Simulation summary

r2SCAN+rVV10 gives rhombohedral Y₂SnTe₄ [R-3m] a formation energy from the elements of -1.21 eV/atom.

r2SCAN+rVV10 gives the (100) surface of NOF3 [P21/c] a specific surface energy of 0.09 J m⁻².

r2SCAN+U predicts that rhombohedral BaSr₃Mn₄O₁₂ [R-3m] has a largest atom-resolved magnetic moment of 2.53 Bohr magnetons, a saturation magnetisation μ_0M_s of 0.00 T and a FM stabilisation energy against the most favourable competing order of -65 meV per magnetic atom.

Boltzmann equation in r2SCAN predicts that hexagonal HfNiSi [P-62m] (remark: without scattering by electrons; metallic, and in good metals electrons carry most of the heat; the lattice part leaves out scattering by electrons, so may be too high) has a ratio of maximum to minimum directional lattice thermal conductivity at 300 K from the Boltzmann transport equation with the r2SCAN functional of 2.19, a minimum over directions of the lattice thermal conductivity κl at 300 K from r2SCAN Boltzmann transport of 5.73 W m⁻¹ K⁻¹ and a Tr(κL)/3 (r2SCAN, T = 300 K) of 8 W m⁻¹ K⁻¹.